Crystal	System	Theory	Remark	log10 θ_eq of the intact molecule at 250 °C, neglecting reactions
clean (100) surface of TiN	diethylzinc adsorbed on a full inhibitor layer of butanethiol (bound by BuSH → C4H9S* + ½ H2; 5.6 per nm²), less one molecule per cell,, surface cell area 1.78 nm², p = 10 Pa	transition-state theory on optB88-vdW//r²SCAN+rVV10	not checked against measurements; the reference layer relaxed to a lower form; with estimated vibrations	-7.6
bare copper(111)	tetraisopropoxohafnium adsorbed on a full inhibitor layer of acetic acid (bound by AcOH → C2H3O2* + ½ H2; 6.7 per nm²), surface cell area 1.48 nm², p = 10 Pa	transition-state theory on optB88-vdW//r²SCAN+rVV10	not checked against measurements; with estimated vibrations	-6.6
bare W(110)	H2 adsorbed on a full inhibitor layer of 2,2,6,6-tetramethyl-3,5-heptanedione (enol) (bound by Hthd → C11H19O2* + ½ H2; 1.3 per nm²), 1.48 nm² cell, gas at 10 Pa	transition-state theory on optB88-vdW//r²SCAN+rVV10	r2SCAN+rVV10 missed its lab check on layers' densities and losses	-6.7
amorphous SiO2 surface bearing 4.1 OH groups per nm²	HfCl4 adsorbed on a full inhibitor layer of octylphosphonic acid (bound by OctPO3H2 + OH* → PC8H18O3* + H2O; 4.1 per nm²), surface cell area 1.45 nm², p = 10 Pa	transition-state theory on HSE06-D3(BJ)//r²SCAN+rVV10	not checked against measurements; one patch of a glass that a learned potential made; the slab has a lower form; with estimated vibrations	-7.9
(-111) facet of monoclinic HfO2 bearing 2.3 terminal and 2.3 bridging hydroxyl (OH) groups per square nanometer	MoCl5 adsorbed, surface cell area 1.31 nm², p = 10 Pa	transition-state theory on r²SCAN+rVV10	not checked against measurements; includes a rearrangement of the surface	0.0
bare rhodium(111)	HfCl4 adsorbed on a full inhibitor layer of (dimethylamino)trimethylsilane (bound by SiMe3(NMe2) → SiC5H14N* + ½ H2; 2.0 per nm²), surface cell area 0.99 nm², p = 10 Pa	transition-state theory on r²SCAN+rVV10	not checked against measurements; it binds more strongly between the inhibitors; r2SCAN+rVV10's magnetism here may be an artefact; with estimated vibrations	-6.5
NH2/H-terminated Si(100)-(2×1) (one of each per dimer, all NH2 on the same side of the dimer row)	(cyclopentadienyl)tris(dimethylamido)hafnium adsorbed, surface cell area 1.18 nm², p = 10 Pa	transition-state theory on rev-vdW-DF2//r²SCAN+rVV10	not checked against measurements	-9.9
Si0.5Ge0.5(100) terminated with OH on the Si atom and H on the Ge atom of every dimer, on alternate sides of the row	bis(ethylcyclopentadienyl)ruthenium adsorbed on a full inhibitor layer of (dimethylamino)trimethylsilane (bound by SiMe3(NMe2) + H* → SiC3H9* + C2H7N; 3.3 per nm²), surface cell area 1.22 nm², p = 10 Pa	transition-state theory on rev-vdW-DF2//r²SCAN+rVV10	not checked against measurements; one random arrangement of the alloy; with estimated vibrations	-10.5